r2SCAN run on TiCu6Al6 (Immm, No. 71) finished: electric field gradient V_zz at Ti = -1.61 ×10²¹ V/m², η of the EFG at Ti = 0.06, absolute value of the nuclear quadrupole coupling constant of titanium = 9.59 MHz, highest-frequency Ti NQR line = 2.06 MHz
r2SCAN run on Ag3Zn7Ga2 (P2/m, No. 10) finished: electric field gradient V_zz at Ga = -4.32 ×10²¹ V/m², η of the EFG at Ga = 0.44, absolute value of the nuclear quadrupole coupling constant of gallium = 17.9 MHz, highest-frequency Ga NQR line = 9.22 MHz
r2SCAN run on LaSc2Cu4Al (R-3m) finished: electric field gradient V_zz at La = -9.16 ×10²¹ V/m², η of the EFG at La = 0.00, absolute value of the nuclear quadrupole coupling constant of lanthanum = 45.6 MHz, highest-frequency La NQR line = 9.78 MHz, electric field gradient V_zz at Sc = 4.20 ×10²¹ V/m², η of the EFG at Sc = 0.00
r2SCAN run on TaGa2Al (I-4m2, No. 119) finished: electric field gradient V_zz at Ta = -19.5 ×10²¹ V/m², η of the EFG at Ta = 0.00, absolute value of the nuclear quadrupole coupling constant of tantalum = 1496 MHz, highest-frequency Ta NQR line = 321 MHz, electric field gradient V_zz at Al = -1.12 ×10²¹ V/m², η of the EFG at Al = 0.00
r2SCAN run on L12 ScAl3 finished: electric field gradient V_zz at Sc = 0.00 ×10²¹ V/m², electric field gradient V_zz at Al = 1.83 ×10²¹ V/m², η of the EFG at Al = 0.00, absolute value of the nuclear quadrupole coupling constant of aluminum = 6.50 MHz, highest-frequency Al NQR line = 1.95 MHz
r2SCAN run on BaCuF6 (P-1, No. 2) finished: electric field gradient V_zz at Ba = 6.31 ×10²¹ V/m², η of the EFG at Ba = 0.72, absolute value of the nuclear quadrupole coupling constant of barium = 36.0 MHz, highest-frequency Ba NQR line = 19.5 MHz, electric field gradient V_zz at Cu = -13.7 ×10²¹ V/m², η of the EFG at Cu = 0.03
r2SCAN run on Co2MnIn (P4/mmm, No. 123) finished: electric field gradient V_zz at Co = 1.80 ×10²¹ V/m², η of the EFG at Co = 0.00, absolute value of the nuclear quadrupole coupling constant of cobalt = 18.2 MHz, highest-frequency Co NQR line = 3.91 MHz, electric field gradient V_zz at Mn = 1.43 ×10²¹ V/m², η of the EFG at Mn = 0.00
r2SCAN run on Hf8C4N (R-3m, No. 166) finished: electric field gradient V_zz at N = -0.59 ×10²¹ V/m², η of the EFG at N = 0.00, absolute value of the nuclear quadrupole coupling constant of nitrogen = 0.292 MHz, highest-frequency N NQR line = 0.219 MHz